Simulation summary

isolated neutral Os–Hg diatomic system, lowest electronic state found, classical scattering by the repulsive part of the potential, by centre-of-mass energy | scalar-relativistic MP2 (remark: not checked against measurements; less sure, as one determinant describes the pair poorly) | momentum-transport cross section for collisions at 100 eV 5.82 Å² | momentum-transport cross section for collisions at 300 eV 3.84 Å²